Q: What does r²SCAN+rVV10 give for monoclinic (P21/c) ZrO2 with Mg on 6.25% of the cation sites and W on 6.25% of the cation sites (stress-free, one quasi-random Zr28Mg2W2O64 cell)?
A: The effective coordination of Mg atoms is 5.6, the average bond distance of Mg to its bonded neighbors is 2.117 Å, the effective coordination of Zr atoms is 6.6, the average bond distance of Zr to its bonded neighbors is 2.136 Å, the effective coordination of W atoms is 6.4 and the average bond distance of W to its bonded neighbors is 1.971 Å.